DFT results

According to r²SCAN+rVV10, a free-standing (10-10) film of 8 cation layers cut from α (corundum, R-3c) Al2O3 (indexed on a 4.8 × 4.8 × 13.0 Å cell, 2×1 cell, bare, doped with 2 Mg for Al and 1 O vacancy per 123 Å² cell, dopants in the second cation layer) (remark: this method missed its lab check; includes a move of the O vacancy to the surface) has a segregation energy from the film's middle (negative if favorable) of -0.423 eV per Mg.
According to LDA on r²SCAN+rVV10 geometries, a freestanding HfO2 membrane with (001) faces and 6 cation layers, derived from the polar oIII polymorph (Pca2_1) (polar axis ∥ c, per 1×2 cell of 52 Å²: 2 OH⁻ on the positive face, 2 H⁺ on the negative face, 1 Mg-for-Hf substitutions, 1 O vacancy, with Mg in the surface cation layer at the negative end of the polarization) (remark: the same calculation in r2SCAN+rVV10 missed its lab check; the doped film is only metastable with the dopants in the middle) has a segregation energy from the film's middle (negative if favorable) of -1.154 eV per Mg.